Simulation summary

At the G0W0@r2SCAN, with spin-orbit coupling where it matters, at 300 K level, the gallium tin telluride Ga₂SnTe (space group I4̄2d, #122) (start: r²SCAN, carriers: holes) shows a density-of-states mass of the holes by G0W0 of 0.50 mₑ.